DFT-r2SCAN run on barium zinc niobium oxide Ba₂ZnNbO₆ [Fm3̄m, No. 225] finished: calculated Eg (insulating spin channel) = 4.16 eV